First-principles data

| formula | space group | functional | result |
|---|---|---|---|
| Ti₃Zn | Pm-3n | r2SCAN | mean atomic volume 16.0 Å3/atom |
| SrMgCu₂Ga₂ | P-3m1 | PBEsol | ρλ along the c-axis 58.27 10⁻¹⁶ Ω m² |